First-principles data

Crystal; Case; Functional; Remark; Result
clean Co(0001) surface; "Co atom (in C5H5Co; bonded to 5 C, and to 3 Co of the surface) of the adsorbed product of the step Co(C5H5)(CO)* → Co(C5H5)* + CO* (earlier: CoCp(CO)2 dissociates at its bond to CO), coverage 1.19 per nm²"; r²SCAN ΔSCF on r²SCAN+rVV10 geometries; "its lab check passed, but had no case like this; its calibration, in a metal, may not carry over; the product may have lower forms; about the mean of a spin-split line; less sure for a transition metal in a compound"; Co 2p3/2 core-level binding energy relative to EF (calibrated against one experimental peak) 778.48 eV
clean Mo(110) surface; "Co atom (in C11H10Co2O5; bonded to 4 C and Co, and to Mo of the surface) of the adsorbed product of the step CCTBA → CO* + C11H10Co2O5* (CCTBA dissociates at its Co-C bond), coverage 0.89 per nm²"; RPBE ΔSCF on r²SCAN+rVV10 geometries; "its lab check passed, but had no case like this; its calibration, in a metal, may not carry over; the product may have lower forms; less sure for a transition metal in a compound"; Co 2p3/2 core-level binding energy relative to EF (calibrated against one experimental peak) 779.28 eV
bare (0001)-oriented β-Si₃N₄ surface; Co atom (bonded to 7 C, and to Si of the surface) of intact adsorbed CoCp(CO)2, coverage 0.67 per nm²; PBEsol ΔSCF on r²SCAN+rVV10 geometries; "its lab check passed, but had no case like this; the surface is metastable, as it has a lower form; its calibration, in a metal, may not carry over; less sure for a transition metal in a compound"; Co 2p3/2 core-level binding energy (CLBE, from the surface's pre-adsorption vacuum level, aligned to one measured peak) 785.80 eV